Calculated properties

Al (Fm-3m), under [221] uniaxial tensile stress; DFT (r2SCAN); d(Al–Al) (most elongated Al–Al bond, tensile strain ε = 12.5%): 3.182 Å; d(Al–Al) (most elongated Al–Al bond, tensile strain ε = 15%): 3.268 Å